First-principles data

Within LAK on r²SCAN geometries, a Ga atom (bonded to 4 O; 3.78 Å from the defect) at an O vacancy with one H 2.6 Å away (charge -1; as H on metal; the missing O was bonded to 3 In and 1 Ga; the metals nearest to the vacant site are In at 1.7 Å, Ga at 2.2 Å, In at 2.2 Å, Ga at 2.5 Å and Ga at 3.5 Å) in a-In-Ga-O (cation ratio In:Ga = 2:1) (remark: such values missed their lab check; a learned potential made the glass; metals trap two of the electrons, and in HSE06 such forms are almost never as stable as charge +1) is found to have a C_Q(⁷¹Ga) of 17.4 MHz.
A Ga atom (bonded to 4 O; 2.37 Å from the defect) at interstitial H (charge -1; as a hydroxyl; nearest metals Ga at 2.4 Å, Zn at 2.6 Å, In at 3.0 Å, Ga at 3.1 Å and Ga at 3.5 Å) in amorphous InGaZnO_x (In/Ga/Zn molar ratio 1/2/1) was studied in HSE06 on r²SCAN geometries (remark: such values missed their lab check; a learned potential made the glass; it may ionize in a larger cell; metals trap two of the electrons, and in HSE06 such forms are almost never as stable as charge +1), where its C_Q(⁷¹Ga) equals -13.9 MHz.
Within LAK on r²SCAN geometries, a Ga atom (bonded to 4 O at 1.81 to 1.90 Å) in amorphous In-Ga oxide (In:Ga = 1:5) (defect-free, quenched sample 6) (remark: such values missed their lab check; a learned potential made the glass) is found to have a C_Q(⁷¹Ga) of -19.8 MHz.
Within r²SCAN, a Ga atom (bonded to 5 O; 3.07 Å from the defect) at interstitial H (charge +1; as a hydroxyl; nearest metals Ga at 2.4 Å, Ga at 2.4 Å, Ga at 3.0 Å, Ga at 3.1 Å and In at 3.4 Å) in a-In-Ga-O (cation ratio In:Ga = 1:2) (remark: such values missed their lab check; a learned potential made the glass) is found to have a C_Q(⁷¹Ga) of -24.5 MHz and an asymmetry η$_{Q}$ of the quadrupole coupling tensor of 0.19.
Within r²SCAN with semicore states, a Ga atom (bonded to 4 O at 1.80 to 1.88 Å) (the 2nd highest in coupling of 3 such) in a-Ga-Zn-O (cation ratio Ga:Zn = 1:2) (no defects, quench #4) (remark: such values missed their lab check; a learned potential made the glass) is found to have a C_Q(⁷¹Ga) of 15.9 MHz.
A Ga atom (bonded to 5 O at 1.83 to 2.12 Å) in a-Ga-Zn-O (cation ratio Ga:Zn = 1:1) (no defects, quench #3) was studied in r²SCAN with semicore states (remark: such values missed their lab check; a learned potential made the glass), where its C_Q(⁷¹Ga) equals 15.4 MHz.
Within r²SCAN, a Ga atom (bonded to 5 O; 3.42 Å from the defect) at an O vacancy (charge +2; the missing O was bonded to 2 Ga and 1 Zn; nearest metals Ga at 1.9 Å, Zn at 2.1 Å, Ga at 2.6 Å, Ga at 3.4 Å and Ga at 3.4 Å) in amorphous InGaZnO_x (In/Ga/Zn molar ratio 1/4/1) (remark: such values missed their lab check; a learned potential made the glass; includes a lasting rearrangement of the glass) is found to have a C_Q(⁷¹Ga) of -10.5 MHz and an asymmetry η$_{Q}$ of the quadrupole coupling tensor of 0.37.
Within r²SCAN, a Ga atom (bonded to 4 O; 2.84 Å from the defect) at interstitial H (charge +1; as a hydroxyl; nearest metals Ga at 2.3 Å, Zn at 2.3 Å, Ga at 2.6 Å, Ga at 2.7 Å and Ga at 2.8 Å) in a-Ga-Zn-O (cation ratio Ga:Zn = 5:1) (remark: such values missed their lab check; a learned potential made the glass; includes a lasting rearrangement of the glass) is found to have a C_Q(⁷¹Ga) of 21.7 MHz and an asymmetry η$_{Q}$ of the quadrupole coupling tensor of 0.34.
A Ga atom (bonded to 4 O and 1 H; to 4 O without the defect; 1.92 Å from the defect) at interstitial H (charge -1; as H on metal; nearest metals Zn at 1.7 Å, Ga at 1.9 Å, Zn at 2.1 Å, Ga at 2.4 Å and Zn at 2.9 Å) in amorphous InGaZnO_x (In/Ga/Zn molar ratio 1/3/6) was studied in LAK on r²SCAN geometries (remark: such values missed their lab check; a learned potential made the glass; usually not the lowest form at this charge), where its C_Q(⁷¹Ga) equals -14.7 MHz.
A Ga atom (bonded to 5 O; 3.78 Å from the defect) at interstitial H (charge -1; as a hydroxyl; nearest metals Zn at 2.3 Å, Ga at 2.5 Å, Ga at 3.1 Å, Zn at 3.4 Å and Ga at 3.4 Å) in a-Ga-Zn-O (cation ratio Ga:Zn = 2:1) was studied in r²SCAN (remark: such values missed their lab check; a learned potential made the glass; metals trap two of the electrons), where its C_Q(⁷¹Ga) equals -10.7 MHz and its asymmetry η$_{Q}$ of the quadrupole coupling tensor equals 0.28.
Within LAK on r²SCAN geometries, a Ga atom (bonded to 6 O; 3.31 Å from the defect) at interstitial H (charge -1; as a hydroxyl; nearest metals Ga at 2.4 Å, Zn at 2.4 Å, In at 2.5 Å, In at 2.8 Å and Ga at 3.3 Å) in amorphous InGaZnO4 (cooled at 3 K/ps) (remark: such values missed their lab check; a learned potential made the glass; it may ionize in a larger cell; metals trap two of the electrons, and in HSE06 such forms are almost never as stable as charge +1; includes a lasting rearrangement of the glass) is found to have a C_Q(⁷¹Ga) of 9.8 MHz.
Within r²SCAN with semicore states, a Ga atom (bonded to 5 O at 1.89 to 1.98 Å) in amorphous InGaZnO_x (In/Ga/Zn molar ratio 2/3/1) (no defects, quench #8) (remark: such values missed their lab check; a learned potential made the glass) is found to have a C_Q(⁷¹Ga) of 23.4 MHz.
A Ga atom (bonded to 5 O at 1.87 to 1.99 Å) in amorphous Ga2O3 (defect-free, quenched sample 8) was studied in LAK on r²SCAN geometries (remark: such values missed their lab check; a learned potential made the glass; the sign means little, as η is near 1), where its C_Q(⁷¹Ga) equals 21.7 MHz.
A Ga atom (bonded to 4 O at 1.83 to 1.88 Å) in amorphous InGaZnO_x (In/Ga/Zn molar ratio 3/2/1) (no defects, quench #5) was studied in r²SCAN with semicore states (remark: such values missed their lab check; a learned potential made the glass), where its C_Q(⁷¹Ga) equals 14.3 MHz.
Within LAK on r²SCAN geometries, a Ga atom (bonded to 4 O; 3.47 Å from the defect) at interstitial H (charge +1; as a hydroxyl; nearest metals Zn at 2.5 Å, Zn at 2.5 Å, In at 2.6 Å, In at 2.7 Å and In at 2.8 Å) in amorphous InGaZnO_x (In/Ga/Zn molar ratio 1/3/2) (remark: such values missed their lab check; a learned potential made the glass) is found to have a C_Q(⁷¹Ga) of 11.0 MHz.